Computed values

When the Σ7 (0001) twist grain boundary in hcp Zr is calculated with LAK + Landauer transport (remark: the same calculation in r2SCAN missed its lab check; may include another fault beside the boundary), the Sharvin-corrected specific resistance is 2.33 fΩ m², the R̄ is 56.6 % and the Landauer conductance per unit area is 0.2426 ×10¹⁵ S/m².
We ran HSE06 ΔSCF on r2SCAN+rVV10 geometries on a Si atom (in C3H9Si; bonded to 3 C, and to O of the surface) of the adsorbed product of the step O-H* + SiMe3(NMe2) → O-SiMe3* + HNMe2 on Si(100)-(2×1), with one OH and one H on each dimer, and every OH on the same side of the row (coverage 0.85 per nm²) (remark: its lab check passed, but had no case like this; the product may have lower forms) and found that its EB(Si 2p3/2) (adsorbate-free surface E_vac = 0, calibrated to one experimental line) is 105.38 eV and its silicon 2p3/2 core-electron binding energy shift (ΔCEBE) from the same level in the substrate is 1.70 eV.
We ran r²SCAN on an O atom (bonded to 3 Zn; to 4 Zn without the defect; 3.53 Å from the defect) at interstitial H (charge +1; as a hydroxyl; nearest metals Zn at 2.5 Å, Zn at 2.5 Å, Zn at 2.5 Å, Zn at 2.9 Å and Ga at 2.9 Å) in amorphous Ga-Zn-O with Ga:Zn = 1:2 (remark: such values missed their lab check; a learned potential made the glass) and found that its ¹⁷O QCC (C_Q) is 5.10 MHz and its asymmetry parameter η of the electric field gradient tensor is 0.58.
We ran ωB97M-V/SMD//B3LYP-D4 on the second transition state in the aqueous cleavage of the Si-O bond of Si(OH)-O at a corner of the cage Si4O6, whose other corners bear H (a cluster model of SiO2) by HF with H3O⁺ (3 further explicit waters, etchant at 1 mol/L, its parts already together, associative path; at this point: Si-O breaks and H transfer) and found that its Wiberg bond index of the Si–O bond to the leaving group is 0.32, its IAO partial charge of the central Si is 1.93 e and its IAO partial charge of the leaving oxygen atom is -0.96 e.
When the Si-N cleavage reaction in the SiN_x wet etch by aqueous H2SO4 (model cluster Si(NH2)3-N(SiH3)2) (3 extra explicit H2O, [preassociated etchant] = 1 M, associative alternative to the lowest-energy path found) is calculated with r2SCAN-D4/SMD//B3LYP-D4 (remark: this method missed its lab check; ωB97M-V's Si-N barriers are far below those from measured etch rates), the free energy of activation ΔG_act (25 °C, max. rise from reactants or any prior minimum) is 71.9 kJ mol⁻¹.
When a Zn atom (bonded to 4 O; to 3 O without the defect; 2.22 Å from the defect) at an O vacancy (charge +2; the missing O was bonded to 1 In and 2 Zn; nearest metals Zn at 2.2 Å, Zn at 2.3 Å, In at 2.4 Å, Zn at 3.1 Å and In at 3.1 Å) in amorphous In-Ga-Zn oxide (In:Ga:Zn = 2:1:3) is calculated with HSE06 on r2SCAN geometries (remark: such values missed their lab check; a learned potential made the glass; the sign means little, as η is near 1), the zinc-67 quadrupolar coupling C_Q is -27.8 MHz.
When the formation of Al(CH3)2 and H2 from AlH(CH3)2 and a free H atom via gas-phase abstraction is calculated with r2SCAN-D4//ωB97X-D3(BJ), the ΔrH(298 K) is -87.8 kJ mol⁻¹.
When the H_i-V_Ga associate in wurtzite GaN (P63mc, #186) (charge +1, spin 3/2, about Cs symmetry, nucleus: Ga with 4 N at 1.93 to 1.95 Å, 1.94 Å from the atom with the most spin) is calculated with HSE (remark: a state with opposed spins is lower; the ground state is unsure; the isotropic part lacks core polarization), the smallest-magnitude principal value of the ⁶⁹Ga hyperfine tensor is -32.6 MHz, the middle principal value of A(⁶⁹Ga) by magnitude is -33.0 MHz and the ⁶⁹Ga principal hyperfine coupling constant (largest in magnitude) is -33.5 MHz.
When the product complex of the gas-phase protolysis RhCp(CO)2 + HCl → RhCl(CO)2 + CpH (S = 0) is calculated with ωB97X-D3(BJ), the molar entropy at 298 K and 1 bar referenced to the isolated reactants is -137.1 J/(mol K) and the net Hirshfeld charge on the first reactant moiety is 0.29 e.
When O interstitial in low-density amorphous InGaZnO4 (5.24 g/cm³) (at a site where it rests at charge 0 as a peroxide ion, with O bonded to Ga at 1.87 Å, Zn at 2.11 Å, and O bonded to Ga at 1.91 Å, In at 2.54 Å) is calculated with HSE06 (relaxed in HSE06) (remark: a learned potential made the glass; not checked against measurements, and a related check on crystals missed; one site in one model; a lower form of another sort isn't counted), the effective electron–electron correlation energy U is -1.01 eV.
When the O_i-As_Si associate in 4H-SiC (4H polytype, charge +1, on the Si site with 4 C at 1.88 to 1.89 Å and the C site with 4 Si at 1.88 to 1.90 Å, atom: C with 1 O at 1.38 Å, 2 Si at 1.85 to 1.89 Å and 1 As at 1.89 Å, 1.4 Å from the defect) is calculated with r²SCAN, the ground-state partial charge on carbon from Bader analysis is -1.00 e and the Bader charge difference Δq of C (defective minus pristine crystal) is 1.73 e.
When monoclinic (P21/c) ZrO2 with Sr on 3.12% of the cation sites and Ta on 6.25% of the cation sites (stress-free, one quasi-random Zr29Ta2SrO64 cell) is calculated with r²SCAN (remark: not checked against measurements), the mean optical dielectric constant is 4.87.
When gaseous AsH(iPr)⁻ (singlet, anion of: hydrido(isopropyl)arsenic) is calculated with ωB97X-D3(BJ), the distance between the central As atom and a coordinating H atom is 1.539 Å, the distance between the central As atom and a coordinating C atom is 2.007 Å and the ∠C–As–H is 93 deg.
We ran PBEsol on r2SCAN+rVV10 geometries on a substrate-free ZrO2 film 8 cation layers thick, cut parallel to the (001) plane of the monoclinic P21/c crystal (F substituted for O at 2 F per O, 2 O replaced per 27 Å² on each face) (remark: not checked against measurements) and found that its surface energy σ (mean of both faces, relative to the crystal and free HF and H2O at 0 K) is -0.9 J/m2, its energy with respect to the bulk monoclinic (P21/c) phase and isolated HF and H2O molecules at 0 K is -191.4 meV per cation, its energy of the exchange reaction between the bare film and HF, evolving H2O, per O replaced by 2 F (negative if exothermic) is -2.065 eV and its abs. face-to-face vacuum-level offset is 0.00 eV.
We ran r²SCAN on a Ga atom (neighbours O at 1.81, 1.84 and 1.91 Å; H at 1.59 Å; nearest metal Zn at 2.87 Å; 1.59 Å from the defect) at an O vacancy holding two H (charge 0; as two H on metals; the missing O was bonded to 2 Ga and 1 Zn; nearest metals Ga at 1.7 Å, Zn at 1.9 Å, Ga at 2.9 Å, Zn at 3.4 Å and Zn at 3.6 Å) in amorphous Ga-Zn oxide (Ga:Zn = 1:5) (remark: such values missed their lab check; a learned potential made the glass; includes a lasting rearrangement of the glass) and found that its quadrupole interaction constant C_Q of the ⁷¹Ga nucleus is 19.6 MHz and its asymmetry parameter η of the electric field gradient tensor is 0.23.
We ran rev-vdW-DF2 on Ta(HN(CH3)2)(N(CH3)2)3N adsorbed on N-terminated ε-TaN(10-11) (remark: this method missed its lab check) and found that its reaction energy to form it from solid tantalum and gaseous CH4, NH3 and H2 is 1.83 eV.
We ran LAK on an extra H atom at an interstitial site in an m-HfO2(010) stack between TiN(001) electrodes, O-enriched by 3.7 per nm² (interface #1, 2.2 Å from the electrode's outermost atomic layer, 9.4×10¹³/cm²) (remark: one site in one model; only its sign was checked against measurements) and found that its ΔΦe, positive for increasing effective work function is 0.02 eV.
We ran r2SCAN+rVV10 on the reaction GeH4(g) → GeH3* + H* (dissociative adsorption) at the two atoms of one dimer (bare Si and bare Si) on bare Si(001)-2×1 surface with one Ge atom occupying the closest equivalent top-layer position that has no bond to the site (A = 2.36 nm² per surface cell) and found that its zero-point energy correction to the activation energy from the adsorbed state is -0.03 eV, its ZPE correction to the transition state energy, referenced to the separated reactants is 0.00 eV, its ZPE(adsorbed state before reaction) − ZPE(separated reactants) is 0.03 eV and its ΔZPE of reaction (separated reactants → product) is 0.06 eV.
When the gas-phase dissociation BCl2(OEt)⁻ → BCl2 + OEt⁻ is calculated with ωB97M-V//ωB97X-D3(BJ) (remark: not checked against measurements; the ion is at best metastable; a dipole-bound anion wouldn't show in this basis), the dissociation energy (T = 0 K) is 3.90 eV.
We ran PBE0-D3(BJ)//ωB97X-D3(BJ) on the gas-phase dissociative electron attachment e⁻ + LaCl3(SMe2) → LaCl3⁻ + Me2S (remark: not checked against measurements) and found that its minimum energy thermochemically required for the reaction at 0 K is -0.34 eV.
We ran HSE06 on r2SCAN geometries on diamond-structure Ge (Fd-3m) in which As replaces 1.85% of the atoms (N_As = 8.1×10²⁰ cm⁻³) (regularly spaced neutral dopants, constrained to the pristine r2SCAN cell, no SO coupling, CBM assigned to the L point) (remark: not checked against measurements; the sampled k-points may miss some valleys) and found that its EF − EC (undoped host with the same number of electrons in jellium) is 0.435 eV.
We ran HSE06 on r2SCAN geometries on an In atom (bonded to 5 O; 2.83 Å from the defect) at interstitial H (charge -1; as H on metal; nearest metals In at 1.8 Å, In at 2.0 Å, In at 2.8 Å, In at 3.2 Å and In at 3.3 Å) in In2O3 (amorphous) (remark: such values missed their lab check, which had only other elements; a learned potential made the glass; usually not the lowest form at this charge) and found that its ¹¹⁵In NQCC (C_Q) is -108 MHz.
When a Zn atom (neighbours O at 1.89, 1.96 and 2.01 Å; nearest metal In at 2.86 Å; 2.28 Å from the defect) at an O vacancy (charge +1; the missing O was bonded to 4 Zn; nearest metals Zn at 1.9 Å, Zn at 2.1 Å, Zn at 2.3 Å, Zn at 2.4 Å and Zn at 3.4 Å) in amorphous In-Zn-O with In:Zn = 1:3 is calculated with HSE06 on r2SCAN geometries (remark: a learned potential made the glass; the structure isn't a minimum in HSE06; it may ionize in a larger cell; this form is never the stable one in HSE06), the local s spin magnetization inside the PAW sphere is 0.008 electrons, the np↑ − np↓ within the atomic PAW sphere is 0.012 electrons and the d-projected spin population within the atomic PAW sphere is 0.006 electrons.
We ran PBE0-D3(BJ)//ωB97X-D3(BJ) on the gas-phase dissociative electron attachment e⁻ + nPrSH → CH3CH2CHSH⁻ + H (parent molecule: 1-propanethiol) (remark: not checked against measurements) and found that its minimum energy thermochemically required for the reaction at 0 K is 3.31 eV.